Computed values

Si on C's site next to a vacancy of C in C (Fd-3m) (in its lowest form at each charge) was studied in DFT (r2SCAN), where its relaxation volume in charge state 0 equals 3.2 Å^3, its slope of the defect formation energy versus biaxial strain in the (001) plane (tensile positive) for charge state 0 equals -159 meV/%, its dE_f/dε for uniaxial stress ∥ [110] (ε > 0 in tension, q = 0, min. over orientations) equals -221 meV/% and its strain sensitivity of the defect formation energy under [110] uniaxial tensile stress, signed maximum over orientations (q = 0) equals 64 meV/%.